* Mg and Ti co-doped wurtzite AlN (8.33% and 8.33% of cation sites, respectively), (0001) film biaxially strained by +3%, one Al40Mg4Ti4N48 SQS, P reversal in 48 f.u., lowest path found, path unconstrained: PBEsol (remark: not checked against measurements) activation barrier for ferroelectric switching 63.0 meV per formula unit